PBEsol on HSE06 geometries run on monoclinic hafnia, Sr_Hf-Zr_Hf complex, q = -1, S = 1/2, approximately C1 symmetry finished: total hafnium spin population = -0.01 electrons, total oxygen spin population = 1.00 electrons, total strontium spin population = 0.02 electrons, total zirconium spin population = 0.00 electrons
hybrid DFT (HSE06) run on HfSiO4 (space group I41/amd), Mn on Hf's site, charge 0, spin 3/2, about C2v symmetry finished: total hafnium spin population = 0.01 electrons, total manganese spin population = 3.14 electrons, total oxygen spin population = -0.16 electrons, total silicon spin population = 0.01 electrons